Relaxed structures from a DFT study of these cases:
- N on O's site with added F near the interface of amorphous HfO2 on amorphous In2O3
- N on O's site near the interface of amorphous HfO2 on amorphous In2O3

They can include metastable forms and reference structures, such as a clean host or a free molecule. Learned potentials proposed many of the starting structures, and made any amorphous part.

A periodic cell (FHf40In52NO157, charge +4), relaxed in HSE06:
251
Lattice="11 0 0 0 11 0 0 0 26.2338" pbc="T T T"
O 7.681 3.707 0.03
O 10.819 9.383 0.046
Hf 5.885 5.204 0.337
In 2.045 5.412 0.349
O 9.486 6.892 0.27
Hf 7.767 7.972 0.322
O 4.137 6.169 0.351
O 5.649 9.31 0.401
O 10.744 4.373 0.53
In 9.657 0.073 0.648
O 0.956 0.768 0.645
O 7.653 0.918 0.713
O 2.618 3.478 1.004
In 3.961 8.071 1.093
O 2.442 9.509 1.149
In 5.808 0.177 1.537
In 0.679 2.749 1.592
O 6.929 6.638 1.609
O 8.465 9.407 1.624
O 3.865 1.184 1.744
In 0.492 8.363 1.772
O 1.963 6.869 1.887
In 7.93 2.771 1.958
O 9.796 1.704 2.098
O 5.489 4.449 2.191
In 10.028 5.41 2.216
In 2.158 0.155 2.432
O 6.279 1.915 2.799
In 4.187 2.981 2.88
O 0.815 4.504 3.005
O 10.483 7.149 3.127
O 4.281 7.387 3.143
O 8.517 4.346 3.198
O 0.596 9.956 3.247
O 1.33 1.797 3.438
In 6.028 6.115 3.387
O 5.801 10.21 3.469
In 7.81 9.298 3.578
In 2.365 6.16 3.758
In 10.269 0.955 4.002
O 3.304 4.402 4.394
O 8.307 0.192 4.537
O 6.655 7.797 4.492
In 6.349 0.987 4.696
In 4.599 8.825 4.678
O 4.464 2.094 4.773
In 1.194 3.528 4.851
O 9.254 8.753 4.878
O 3.093 10.414 4.964
O 10.191 2.737 5.154
O 6.371 5.142 5.205
In 10.366 7.091 5.232
O 2.417 7.656 5.244
In 1.234 9.547 5.251
In 8.469 3.924 5.408
O 0.656 5.479 5.686
O 10.947 0.164 5.776
O 6.926 2.622 6.027
In 4.948 3.839 5.984
O 8.925 5.857 6.083
In 3.454 1.01 6.282
In 6.999 6.814 6.367
O 5.584 0.036 6.516
In 9.194 10.013 6.483
O 1.754 2.397 6.609
O 4.905 7.993 6.58
O 0.053 8.664 6.7
In 10.707 1.755 7.207
In 3.047 6.872 7.167
O 7.76 8.549 7.38
O 4.4 2.41 7.546
O 4.396 5.267 7.475
O 9.513 3.478 7.6
In 10.678 5.199 7.606
O 8.838 0.662 7.747
In 6.61 1.5 7.826
In 5.857 9.384 7.928
O 1.752 5.171 8.197
F 0.473 0.091 8.387
O 7.446 5.707 8.45
In 2.882 3.478 8.52
O 3.146 10.98 8.563
O 10.383 6.978 8.667
O 2.139 7.812 8.746
In 0.413 8.967 8.806
N 3.961 10.167 9.033
In 8.398 7.498 9.138
O 5.633 7.748 9.245
O 6.638 10.897 9.23
O 6.617 2.963 9.3
In 5.564 5.563 9.324
O 1.426 2.355 9.534
In 8.498 3.909 9.484
O 9.512 9.308 9.728
O 10.428 4.683 9.909
In 1.2 6.2 9.94
In 8.591 0.184 9.96
O 4.146 4.202 10.14
O 3.91 10.001 10.243
In 2.011 0.682 10.583
O 9.304 2.063 10.607
O 1.108 9.899 10.694
In 5.353 2.628 11.008
In 0.223 3.137 11.067
O 7.809 7.597 11.125
In 5.127 8.124 11.179
O 3.157 7.289 11.327
O 7.684 4.412 11.406
O 3.659 1.523 11.461
O 5.573 6.086 11.495
O 0.241 7.247 11.455
O 1.621 4.863 11.612
In 9.531 8.476 11.841
O 6.676 1.428 12.042
In 3.651 5.372 12.035
In 1.75 8.578 12.118
O 8.623 10.422 12.107
O 1.008 1.666 12.539
In 8.269 2.763 12.459
In 7.46 6.108 12.579
O 10.209 3.764 12.899
In 10.996 5.662 12.899
O 4.562 3.678 13.006
O 5.618 8.948 13.006
In 6.741 10.657 13.089
In 2.926 2.378 13.246
O 9.324 6.903 13.398
O 0.007 9.092 13.357
O 3.029 9.121 13.602
In 9.946 10.817 13.733
O 9.166 1.675 14.016
O 3.924 6.077 14.144
O 7.11 3.434 14.238
O 1.612 3.868 14.234
O 6.616 6.045 14.487
Hf 0.055 2.661 14.572
O 3.58 1.028 14.666
O 0.705 6.413 14.705
O 8.739 9.327 14.729
Hf 5.386 4.359 14.818
Hf 4.421 8.144 14.766
In 2.145 10.485 14.868
O 6.794 0.397 15.076
O 0.399 0.585 15.07
Hf 10.36 7.989 15.183
Hf 2.371 5.496 15.496
Hf 7.878 2.234 15.679
O 9.643 3.622 15.69
O 6.156 8.45 15.709
O 1.12 8.847 15.709
O 3.571 3.871 15.896
O 3.792 9.759 16.095
Hf 4.855 0.651 16.251
O 5.855 2.588 16.344
O 9.148 6.513 16.257
O 3.272 7.21 16.282
Hf 7.096 6.843 16.4
Hf 7.994 10.043 16.492
O 9.076 0.792 16.558
O 0.855 2.426 16.584
O 5.686 5.358 16.671
O 9.96 9.326 16.936
Hf 9.33 4.738 17.318
O 1.698 5.053 17.347
Hf 0.018 0.79 17.425
Hf 2.189 8.537 17.379
O 7.995 3.232 17.526
O 6.2 10.713 17.469
Hf 2.508 3.124 17.649
O 3.595 1.177 17.673
O 7.712 8.36 17.724
O 1.447 10.429 17.857
Hf 6.184 3.989 18.013
O 0.597 7.468 18.109
O 7.575 5.624 18.236
O 4.332 3.47 18.553
O 10.564 4.435 18.792
Hf 9.867 8.6 18.841
O 8.424 10.337 18.848
O 1.423 1.671 18.956
O 10.004 1.535 19.066
Hf 6.509 9.663 19.138
O 3.095 9.055 19.18
Hf 1.16 5.806 19.346
Hf 2.849 0.141 19.392
O 5.768 7.841 19.37
O 2.072 3.877 19.633
O 3.075 6.287 19.55
O 8.959 7.195 19.913
O 4.91 10.696 19.939
Hf 0.171 2.903 20.145
O 6.09 4.41 20.098
Hf 7.069 6.373 20.216
O 10.457 9.877 20.269
Hf 8.895 0.539 20.472
Hf 4.049 3.623 20.526
Hf 3.957 7.679 20.488
O 0.419 7.385 20.619
O 7.172 1.749 20.67
O 3.615 1.662 20.825
O 7.145 10.194 21.101
O 0.225 4.853 21.194
O 8.377 5.08 21.248
O 1.875 10.714 21.237
O 9.546 2.412 21.408
O 5.401 6.629 21.452
Hf 5.588 0.722 21.565
Hf 0.777 9.05 21.729
Hf 9.84 6.472 21.806
Hf 7.4 3.468 21.862
O 1.042 2.402 22.004
O 3.142 4.641 21.981
O 7.73 7.519 22.04
O 2.704 8.072 22.031
O 5.339 2.811 22.173
O 9.301 0.041 22.425
O 9.961 8.427 22.647
Hf 2.47 1.036 22.811
O 4.234 10.898 22.805
Hf 8.031 9.459 22.925
Hf 1.286 4.364 22.976
O 6.397 4.782 23.188
O 0.674 6.406 23.168
Hf 10.207 1.702 23.317
Hf 6.31 6.813 23.361
O 6.765 0.313 23.576
O 8.214 2.856 23.621
Hf 4.398 4.333 23.617
O 6.109 8.845 23.653
O 2.984 2.747 23.824
O 4.396 6.416 23.805
O 0.812 0.523 23.872
O 9.274 6.126 23.859
O 1.059 8.951 23.857
Hf 2.523 7.26 23.96
O 10.811 3.535 24.072
O 2.464 5.125 24.499
Hf 4.961 10.222 24.621
Hf 10.422 7.695 24.696
O 8.571 8.844 24.833
O 3.115 0.39 24.942
O 3.395 8.849 25.01
O 9.291 1.066 25.056
Hf 7.335 1.672 25.052
In 9.312 4.541 25.17
O 6.785 6.567 25.343
O 5.03 3.702 25.455
Hf 1.626 10.159 25.454
O 1.202 7.157 25.645
O 5.452 0.966 25.694
In 3.603 2.158 25.924

A periodic cell (FHf40In52NO157, charge +3, net moment 1 μB), relaxed in HSE06:
251
Lattice="11 0 0 0 11 0 0 0 26.2338" pbc="T T T"
O 10.882 9.42 0.045
O 7.637 3.631 0.055
O 4.241 6.257 0.315
Hf 7.801 8.002 0.34
Hf 5.965 5.173 0.364
In 2.235 5.495 0.406
O 9.611 7.003 0.38
O 5.754 9.346 0.397
O 10.586 4.342 0.542
O 1.066 0.817 0.606
In 9.694 0.058 0.672
O 7.657 0.868 0.75
O 2.599 3.541 1.053
In 4.066 8.13 1.121
O 2.515 9.539 1.149
In 5.733 0.247 1.526
In 0.645 2.803 1.586
O 7.178 6.506 1.569
O 8.529 9.406 1.632
O 3.798 1.228 1.721
In 0.569 8.341 1.725
O 2.104 6.912 1.986
O 9.892 1.685 2.051
In 7.968 2.597 2.065
In 9.883 5.474 2.147
O 5.417 4.612 2.214
In 2.148 0.178 2.467
O 6.082 2.057 2.678
In 4.116 3.107 2.842
O 0.626 4.496 3.045
O 4.696 7.644 3.066
O 8.458 4.311 3.18
O 10.654 7.105 3.229
O 0.624 9.919 3.206
In 6.204 6.206 3.367
O 1.287 1.818 3.45
In 7.733 9.593 3.529
O 5.749 10.291 3.502
O 8.16 0.76 3.896
In 1.868 6.135 3.865
In 10.241 0.979 4.071
O 3.183 4.458 4.34
O 7.524 7.588 4.337
In 6.239 1.157 4.631
In 4.374 8.909 4.649
O 4.358 2.176 4.765
O 9.317 9.542 4.793
In 1.242 3.453 4.874
O 2.994 10.507 4.884
In 9.64 7.52 4.976
O 6.317 5.191 5.19
O 2.488 7.76 5.183
In 1.151 9.542 5.243
O 10.209 2.804 5.266
In 8.421 3.918 5.302
O 0.021 0.257 5.844
O 0.986 5.519 5.75
In 4.825 3.929 5.939
O 6.897 2.703 6.008
O 9.002 5.841 5.98
In 3.469 0.997 6.337
O 5.265 8.102 6.295
O 5.613 0.156 6.442
In 6.933 6.806 6.383
O 10.915 8.53 6.611
O 1.795 2.399 6.671
In 9.371 10.072 6.808
In 2.539 6.552 7.009
In 10.781 1.852 7.345
O 7.883 8.565 7.283
In 10.573 5.349 7.35
O 4.229 5.37 7.394
O 4.42 2.494 7.541
O 8.881 0.817 7.798
In 6.589 1.586 7.813
O 9.616 3.579 7.794
In 5.904 9.458 7.796
O 1.51 4.943 8.269
O 7.361 5.704 8.334
F 0.346 10.888 8.324
O 3.07 10.889 8.257
In 2.82 3.387 8.563
O 10.236 6.86 8.727
O 1.971 7.569 8.693
N 3.949 9.977 8.706
In 0.372 8.82 8.885
In 8.239 7.523 9.129
O 6.692 10.92 9.135
In 5.464 5.616 9.218
O 5.821 7.804 9.151
O 6.65 2.982 9.32
O 1.308 2.207 9.509
In 8.517 3.929 9.596
O 9.45 9.299 9.664
In 8.562 0.201 10.002
In 0.978 6 9.968
O 3.941 9.97 10.022
O 4.121 4.212 10.079
In 2.258 0.489 10.248
O 10.285 4.693 10.447
O 9.29 2.035 10.698
O 1.09 9.894 10.67
In 5.388 2.692 11.036
In 5.029 8.223 11.023
O 7.816 7.569 11.134
In 0.222 2.959 11.185
O 3.142 7.311 11.303
O 3.579 1.618 11.359
O 5.519 6.155 11.362
O 0.227 7.248 11.447
O 7.49 4.316 11.483
O 1.633 4.771 11.655
In 9.511 8.444 11.859
O 6.658 1.387 12.049
In 3.638 5.391 11.986
In 1.736 8.569 12.09
O 8.635 10.395 12.104
In 8.246 2.732 12.549
In 7.362 6.108 12.536
O 0.897 1.617 12.777
In 10.891 5.599 12.833
O 5.582 8.935 12.903
O 4.555 3.667 12.981
O 10.161 3.699 13.036
In 6.747 10.61 13.099
In 2.897 2.346 13.206
O 9.269 6.874 13.392
O 0.017 9.068 13.353
O 3.008 9.128 13.587
In 10.013 10.819 13.701
O 9.143 1.605 14.093
O 3.862 6.059 14.094
O 7.095 3.361 14.314
O 1.63 3.818 14.274
O 6.526 5.996 14.433
O 3.595 1.01 14.643
Hf 0.068 2.621 14.621
O 0.665 6.356 14.67
Hf 4.403 8.094 14.675
O 8.777 9.327 14.716
Hf 5.37 4.295 14.818
In 2.132 10.478 14.857
O 6.79 0.346 15.088
O 0.38 0.53 15.2
Hf 10.345 7.939 15.18
Hf 2.342 5.468 15.466
O 6.148 8.415 15.558
O 1.103 8.825 15.725
Hf 7.886 2.163 15.755
O 9.618 3.541 15.776
O 3.582 3.859 15.916
O 3.769 9.732 16.102
Hf 4.859 0.612 16.249
O 9.091 6.436 16.227
O 3.286 7.178 16.245
O 5.85 2.533 16.394
Hf 7.062 6.815 16.358
Hf 8.001 9.964 16.487
O 9.081 0.708 16.644
O 0.877 2.432 16.631
O 5.7 5.311 16.66
O 9.871 9.067 16.975
Hf 2.256 8.538 17.342
Hf 9.305 4.709 17.353
O 1.726 5.04 17.36
Hf 0.041 0.805 17.461
O 6.231 10.725 17.48
O 7.987 3.185 17.603
O 3.567 1.129 17.661
Hf 2.534 3.116 17.66
O 7.478 8.334 17.668
Hf 6.185 3.96 18.031
O 1.365 10.361 17.951
O 0.703 7.434 18.128
O 7.561 5.607 18.256
O 4.349 3.418 18.586
O 10.575 4.442 18.817
Hf 10.055 8.574 18.948
O 8.493 10.218 18.895
O 1.437 1.651 18.993
O 10.006 1.538 19.099
Hf 6.542 9.64 19.13
O 3.14 9.023 19.181
Hf 1.204 5.785 19.344
Hf 2.864 0.118 19.407
O 5.78 7.845 19.465
O 2.087 3.861 19.649
O 3.129 6.226 19.607
O 8.989 7.209 19.901
O 4.934 10.712 19.92
O 6.109 4.394 20.12
Hf 0.185 2.902 20.17
Hf 7.095 6.365 20.22
O 10.521 9.918 20.362
Hf 8.919 0.508 20.492
Hf 3.985 7.65 20.522
Hf 4.067 3.632 20.551
O 0.422 7.426 20.61
O 7.207 1.749 20.693
O 3.637 1.661 20.842
O 7.16 10.195 21.119
O 0.253 4.869 21.226
O 8.398 5.083 21.28
O 1.937 10.693 21.267
O 9.572 2.404 21.443
Hf 5.609 0.72 21.54
O 5.435 6.576 21.479
Hf 9.866 6.479 21.841
Hf 0.827 9.054 21.795
Hf 7.422 3.461 21.887
O 1.075 2.402 22.012
O 3.159 4.638 22.013
O 7.773 7.51 22.058
O 2.733 8.062 22.062
O 5.358 2.812 22.192
O 9.303 0.041 22.456
O 9.997 8.423 22.683
Hf 2.515 1.045 22.812
O 4.285 10.891 22.792
Hf 1.317 4.367 23.012
Hf 8.054 9.454 22.951
O 0.709 6.426 23.204
Hf 10.246 1.682 23.336
O 6.432 4.759 23.252
Hf 6.351 6.799 23.38
O 6.804 0.292 23.628
Hf 4.42 4.338 23.65
O 8.247 2.861 23.659
O 6.145 8.832 23.661
O 0.849 0.5 23.849
O 2.971 2.772 23.849
O 4.431 6.419 23.806
O 9.319 6.109 23.91
O 1.102 8.939 23.905
Hf 2.575 7.273 24.001
O 10.852 3.508 24.087
O 2.495 5.148 24.534
Hf 5.017 10.247 24.611
Hf 10.476 7.684 24.739
O 3.165 0.41 24.895
O 8.622 8.822 24.852
O 3.457 8.874 25.013
O 9.326 1.07 25.091
Hf 7.363 1.666 25.108
In 9.27 4.439 25.129
O 6.832 6.577 25.356
O 4.971 3.729 25.508
Hf 1.689 10.19 25.48
O 5.457 1.001 25.701
O 1.268 7.172 25.721
In 3.554 2.169 25.948

A periodic cell (Hf40In52NO157, charge +5), relaxed in HSE06:
250
Lattice="11 0 0 0 11 0 0 0 26.2338" pbc="T T T"
O 7.701 3.72 0.05
O 10.828 9.39 0.052
O 9.482 6.872 0.245
Hf 5.906 5.206 0.344
Hf 7.773 7.992 0.334
In 2.05 5.406 0.365
O 4.146 6.16 0.384
O 5.694 9.305 0.421
O 10.761 4.344 0.511
In 9.691 0.088 0.676
O 0.981 0.768 0.673
O 7.689 0.93 0.732
O 2.655 3.475 1.036
In 3.979 8.083 1.063
O 2.459 9.522 1.18
In 5.862 0.172 1.556
In 0.7 2.736 1.601
O 6.979 6.621 1.611
O 8.492 9.418 1.652
O 3.913 1.169 1.756
In 0.501 8.386 1.775
O 1.977 6.897 1.892
In 7.969 2.772 1.97
O 9.823 1.688 2.165
O 5.522 4.453 2.208
In 10.013 5.409 2.152
In 2.225 0.143 2.508
O 6.338 1.906 2.836
In 4.208 2.986 2.846
O 0.812 4.532 2.971
O 10.396 7.168 3.045
O 8.529 4.355 3.217
O 4.346 7.391 3.153
O 0.582 9.988 3.253
In 6.118 6.113 3.393
O 1.381 1.824 3.46
O 5.914 10.213 3.499
In 7.933 9.308 3.633
In 2.481 6.204 3.722
In 10.35 0.943 4.067
O 3.309 4.425 4.391
O 6.773 7.792 4.502
In 4.68 8.854 4.648
O 8.384 0.184 4.709
In 6.399 0.993 4.725
O 4.484 2.122 4.746
In 1.186 3.586 4.809
O 3.098 10.415 4.769
O 9.48 8.832 4.872
In 10.371 7.045 5.13
O 10.216 2.747 5.2
O 6.379 5.132 5.222
O 2.39 7.653 5.246
In 1.249 9.515 5.235
In 8.456 3.904 5.418
O 0.646 5.504 5.682
O 0.149 0.218 5.848
In 4.881 3.882 5.929
O 8.93 5.861 6.045
O 6.918 2.605 6.09
In 3.404 1.002 6.15
In 7.007 6.812 6.391
O 5.478 0.058 6.47
O 4.907 7.991 6.543
In 9.331 10.015 6.547
O 1.806 2.461 6.567
O 0.139 8.717 6.805
In 2.994 6.858 7.154
In 10.832 1.864 7.261
O 7.789 8.606 7.329
O 4.327 2.405 7.507
O 4.344 5.266 7.454
O 9.45 3.488 7.605
In 10.583 5.237 7.552
In 5.87 9.435 7.843
In 6.301 1.647 7.872
O 9.519 0.446 8.038
O 1.649 5.095 8.159
O 2.955 10.891 8.326
O 7.41 5.722 8.405
In 2.783 3.423 8.493
O 10.241 6.93 8.695
O 2.1 7.678 8.799
N 3.854 10.182 8.831
In 0.334 8.794 8.868
O 6.758 0.008 9.04
In 8.235 7.543 9.175
O 5.78 7.827 9.204
O 1.244 2.169 9.35
O 6.491 3.141 9.314
In 5.533 5.44 9.273
In 8.476 3.914 9.497
O 9.463 9.231 9.813
O 10.419 4.633 9.936
In 1.122 6.074 9.935
In 8.638 0.174 9.987
O 3.842 10.079 10.045
O 4.011 4.171 10.108
In 2.024 0.669 10.601
O 9.243 2.083 10.622
O 1.067 9.903 10.554
In 5.319 2.709 11.086
In 0.177 3.063 11.051
In 5.201 8.088 11.137
O 7.714 7.616 11.202
O 3.649 1.539 11.432
O 7.689 4.393 11.424
O 5.552 6.011 11.382
O 0.238 7.223 11.433
O 3.215 7.347 11.354
O 1.606 4.815 11.614
In 9.487 8.442 11.886
O 6.65 1.423 12.002
In 3.62 5.399 12.013
In 1.724 8.589 12.046
O 8.598 10.429 12.118
O 1.037 1.606 12.399
In 8.249 2.739 12.487
In 7.435 6.07 12.587
O 10.209 3.725 12.909
In 10.989 5.634 12.903
O 4.542 3.682 12.981
O 5.563 8.976 12.951
In 6.705 10.665 13.085
In 2.891 2.381 13.239
O 10.997 9.088 13.32
O 9.313 6.861 13.393
O 2.974 9.163 13.55
In 9.931 10.8 13.75
O 9.153 1.66 14.041
O 3.882 6.072 14.109
O 7.086 3.375 14.248
O 1.59 3.83 14.227
O 6.573 5.986 14.454
O 3.588 1.031 14.639
Hf 0.003 2.68 14.624
O 0.684 6.382 14.722
Hf 4.362 8.142 14.695
O 8.751 9.305 14.732
Hf 5.37 4.313 14.826
In 2.124 10.502 14.838
O 0.404 0.623 15.031
O 6.793 0.377 15.074
Hf 10.341 7.961 15.212
Hf 2.363 5.486 15.497
O 6.104 8.417 15.576
Hf 7.859 2.199 15.711
O 9.603 3.616 15.721
O 1.084 8.882 15.71
O 3.554 3.851 15.882
O 3.754 9.757 16.082
O 9.09 6.484 16.24
O 3.251 7.208 16.248
Hf 4.84 0.639 16.252
O 5.835 2.573 16.347
Hf 7.042 6.84 16.37
Hf 7.992 10.003 16.503
O 9.095 0.753 16.573
O 0.835 2.443 16.609
O 5.664 5.336 16.66
O 9.881 9.146 16.973
Hf 9.285 4.748 17.35
O 1.726 5.046 17.36
Hf 2.216 8.569 17.351
Hf 0.011 0.83 17.475
O 6.217 10.754 17.471
O 7.971 3.213 17.552
O 3.553 1.148 17.657
Hf 2.508 3.116 17.665
O 7.493 8.366 17.665
O 1.357 10.4 17.928
Hf 6.17 3.985 18.027
O 0.666 7.45 18.094
O 7.544 5.627 18.242
O 4.329 3.436 18.562
O 10.562 4.457 18.791
Hf 10.02 8.599 18.941
O 8.468 10.27 18.867
O 1.415 1.676 18.978
O 9.984 1.563 19.08
Hf 6.52 9.664 19.132
O 3.104 9.051 19.173
Hf 1.186 5.807 19.334
Hf 2.845 0.138 19.417
O 5.754 7.866 19.439
O 2.072 3.877 19.642
O 3.101 6.26 19.592
O 8.948 7.24 19.888
O 4.909 10.715 19.927
O 6.077 4.424 20.1
Hf 0.164 2.926 20.164
Hf 7.059 6.391 20.222
O 10.496 9.943 20.343
Hf 8.894 0.535 20.489
Hf 4.05 3.643 20.537
Hf 3.958 7.68 20.513
O 0.39 7.454 20.575
O 7.18 1.765 20.68
O 3.619 1.672 20.833
O 7.147 10.214 21.105
O 0.231 4.888 21.19
O 8.379 5.098 21.24
O 1.909 10.715 21.266
O 9.554 2.423 21.423
Hf 5.586 0.738 21.548
O 5.396 6.612 21.477
Hf 9.832 6.499 21.806
Hf 0.802 9.07 21.782
Hf 7.408 3.481 21.873
O 1.055 2.422 22.013
O 3.142 4.644 22.002
O 7.736 7.529 22.04
O 2.706 8.079 22.055
O 5.343 2.829 22.173
O 9.285 0.065 22.45
O 9.967 8.447 22.664
Hf 2.488 1.058 22.827
O 4.258 10.918 22.817
Hf 8.028 9.475 22.94
Hf 1.286 4.393 22.978
O 6.412 4.786 23.212
O 0.684 6.441 23.155
Hf 10.223 1.713 23.329
Hf 6.319 6.818 23.37
O 6.785 0.304 23.61
O 8.221 2.864 23.633
Hf 4.407 4.339 23.631
O 6.11 8.848 23.654
O 9.279 6.136 23.843
O 4.404 6.42 23.832
O 0.83 0.534 23.881
O 3.007 2.752 23.851
O 1.077 8.963 23.893
Hf 2.533 7.267 23.989
O 10.814 3.556 24.064
O 2.462 5.134 24.512
Hf 4.986 10.24 24.625
Hf 10.426 7.704 24.704
O 8.574 8.853 24.846
O 3.139 0.393 24.953
O 9.323 1.089 25.081
Hf 7.361 1.674 25.065
O 3.417 8.849 25.051
In 9.312 4.552 25.159
O 6.782 6.589 25.358
O 5.048 3.706 25.468
Hf 1.643 10.182 25.485
O 5.481 0.966 25.72
O 1.201 7.147 25.661
In 3.633 2.157 25.938

A periodic cell (Hf40In52O158), relaxed in r2SCAN:
250
Lattice="11 0 0 0 11 0 0 0 26.2338" pbc="T T T"
O 9.593 6.903 0.244
Hf 5.963 5.168 0.324
O 4.289 6.275 0.277
Hf 7.792 8.013 0.321
O 5.841 9.289 0.344
In 2.313 5.502 0.422
O 1.009 0.785 0.586
In 9.745 0.047 0.683
O 7.729 0.86 0.68
O 10.009 3.953 0.716
O 2.59 3.5 1.03
O 2.581 9.585 1.097
In 4.138 8.121 1.214
O 7.251 6.45 1.514
In 5.918 0.179 1.583
In 0.608 2.745 1.565
O 3.974 1.204 1.721
In 0.655 8.384 1.705
O 8.547 9.364 1.653
In 8.072 2.806 1.899
O 2.28 7.007 1.963
In 9.831 5.516 2.117
O 9.8 1.566 2.211
O 5.521 4.474 2.164
In 2.314 0.168 2.54
O 6.439 1.907 2.825
In 4.149 3.054 2.855
O 0.646 4.511 2.911
O 10.792 7.066 3.12
O 4.883 7.492 3.081
O 0.617 10.036 3.095
O 8.371 4.425 3.274
O 1.361 1.844 3.413
In 6.426 6.004 3.384
O 5.985 10.155 3.525
In 7.984 9.316 3.677
In 1.962 6.131 3.793
In 10.348 0.88 4.098
O 3.172 4.434 4.35
O 7.729 7.363 4.383
In 4.481 8.832 4.606
O 3.038 10.451 4.624
In 6.35 0.987 4.729
O 4.428 2.107 4.727
O 9.796 9.075 4.702
In 1.157 3.51 4.8
O 8.353 0.175 4.88
In 10.075 7.09 5.129
In 1.165 9.442 5.125
O 10.202 2.727 5.208
O 2.559 7.726 5.152
O 6.324 5.089 5.279
In 8.382 3.783 5.407
O 0.756 5.665 5.648
O 0.23 0.207 5.859
In 4.736 3.91 5.917
O 6.853 2.566 6.101
In 3.351 0.935 6.195
O 8.972 5.679 6.155
O 5.343 8.034 6.286
In 7.045 6.762 6.383
O 5.396 0.064 6.472
O 1.816 2.482 6.574
In 9.377 10.014 6.558
O 0.151 8.531 6.75
In 2.366 6.604 7.023
O 7.944 8.559 7.292
In 10.937 1.809 7.377
O 4.056 5.29 7.433
O 4.297 2.418 7.516
In 10.382 5.124 7.643
O 9.38 3.277 7.706
In 5.947 9.438 7.745
In 6.236 1.627 7.883
O 2.759 10.683 8.047
O 10.015 0.13 8.238
O 1.4 4.959 8.197
O 7.344 5.67 8.44
In 2.792 3.473 8.512
O 3.724 9.712 8.537
O 10.18 6.883 8.74
O 1.939 7.559 8.812
In 0.312 8.904 8.831
O 6.995 10.954 8.84
O 5.804 7.852 9.147
In 5.373 5.624 9.206
In 8.195 7.525 9.21
O 1.267 2.132 9.355
O 6.436 3.034 9.373
In 8.354 3.86 9.566
O 9.474 9.133 9.908
O 4.133 10.178 9.867
In 8.741 0.121 9.978
In 0.93 6.066 9.974
In 2.384 0.492 10.144
O 3.991 4.249 10.123
O 10.288 4.583 10.056
O 1.045 10.012 10.608
O 9.23 2.033 10.714
In 5.292 2.741 11.143
In 0.182 2.97 11.078
In 5.125 8.257 11.087
O 7.619 7.699 11.246
O 3.501 1.636 11.433
O 5.479 6.138 11.379
O 3.179 7.421 11.352
O 7.5 4.356 11.491
O 1.551 4.769 11.638
O 0.213 7.231 11.551
In 3.565 5.452 11.982
In 9.439 8.424 11.957
O 6.576 1.409 12.133
In 1.709 8.655 12.053
O 8.662 10.455 12.134
In 8.194 2.739 12.548
In 7.321 6.117 12.577
O 0.78 1.613 12.767
O 4.487 3.728 13.03
O 10.133 3.725 12.958
In 10.932 5.614 12.953
O 5.574 8.933 13.058
In 6.806 10.61 13.165
In 10.301 0.1 13.288
In 2.815 2.406 13.251
O 9.24 6.852 13.439
O 10.972 9.138 13.389
O 2.96 9.137 13.635
O 9.106 1.638 14.11
O 3.836 6.096 14.134
O 7.048 3.5 14.312
O 1.53 3.889 14.286
O 6.479 6.136 14.49
O 3.548 1.085 14.689
Hf 10.976 2.686 14.668
Hf 4.395 8.136 14.711
Hf 5.307 4.397 14.844
O 0.635 6.439 14.753
O 8.605 9.22 14.79
In 2.103 10.519 14.893
O 6.757 0.436 15.145
O 0.333 0.588 15.186
Hf 10.307 8.077 15.185
Hf 2.301 5.539 15.512
Hf 7.829 2.262 15.736
O 9.567 3.687 15.734
O 1.099 8.854 15.746
O 6.043 8.482 15.802
O 3.521 3.904 15.923
O 3.744 9.79 16.128
Hf 4.824 0.65 16.257
O 9.138 6.564 16.298
O 3.25 7.21 16.301
O 5.809 2.616 16.402
Hf 7.07 6.908 16.388
Hf 7.992 10.098 16.476
O 9.018 0.864 16.654
O 0.788 2.47 16.66
O 5.659 5.408 16.69
O 9.987 9.464 16.952
Hf 10.981 0.76 17.428
Hf 9.298 4.797 17.364
O 1.655 5.082 17.377
Hf 2.197 8.553 17.383
O 6.173 10.733 17.499
O 7.969 3.271 17.593
O 3.586 1.215 17.696
Hf 2.475 3.144 17.671
O 7.748 8.405 17.725
O 1.455 10.444 17.888
Hf 6.152 4.029 18.023
O 0.584 7.506 18.147
O 7.545 5.68 18.245
O 4.302 3.52 18.568
O 10.536 4.474 18.839
Hf 9.855 8.637 18.819
O 8.425 10.37 18.874
O 1.422 1.678 18.997
O 10.001 1.556 19.091
Hf 6.518 9.682 19.14
O 3.11 9.065 19.196
Hf 2.852 0.156 19.398
Hf 1.155 5.832 19.371
O 5.785 7.851 19.351
O 3.085 6.298 19.543
O 2.058 3.9 19.652
O 9.006 7.192 19.898
O 4.918 10.711 19.951
O 6.096 4.42 20.115
Hf 0.17 2.921 20.162
Hf 7.092 6.39 20.214
O 10.471 9.874 20.268
Hf 8.904 0.561 20.484
Hf 4.053 3.639 20.543
Hf 3.977 7.685 20.485
O 7.186 1.767 20.653
O 0.479 7.379 20.675
O 3.618 1.684 20.834
O 7.162 10.202 21.109
O 0.236 4.869 21.239
O 8.396 5.088 21.239
O 1.889 10.728 21.236
O 9.54 2.45 21.427
O 5.432 6.64 21.44
Hf 5.617 0.729 21.577
Hf 0.809 9.065 21.747
Hf 9.867 6.482 21.82
Hf 7.429 3.472 21.859
O 1.045 2.413 22.003
O 3.154 4.691 21.966
O 7.766 7.541 22.013
O 2.742 8.083 22.035
O 5.358 2.817 22.186
O 9.341 0.056 22.424
O 9.995 8.443 22.649
Hf 2.504 1.055 22.81
O 4.259 10.881 22.777
Hf 8.075 9.469 22.924
Hf 1.317 4.375 23.022
O 6.434 4.787 23.196
O 0.686 6.42 23.236
Hf 10.248 1.718 23.331
Hf 6.365 6.825 23.363
O 6.797 0.332 23.525
O 8.259 2.878 23.625
Hf 4.415 4.363 23.616
O 6.154 8.859 23.625
O 0.842 0.529 23.849
O 2.955 2.8 23.779
O 9.262 6.127 23.83
O 4.444 6.453 23.77
O 1.112 8.959 23.863
Hf 2.581 7.296 23.981
O 10.851 3.552 24.122
O 2.52 5.175 24.504
Hf 5.011 10.233 24.609
Hf 10.485 7.683 24.719
O 8.611 8.832 24.824
O 3.162 0.436 24.873
O 9.346 1.055 25.043
O 3.468 8.893 24.961
Hf 7.373 1.648 25.07
In 9.174 4.488 25.092
O 6.847 6.573 25.315
O 4.911 3.766 25.459
Hf 1.689 10.204 25.468
O 5.496 0.965 25.675
O 1.288 7.183 25.715
In 3.605 2.154 25.965
O 7.458 3.588 26.14
O 10.876 9.377 26.213
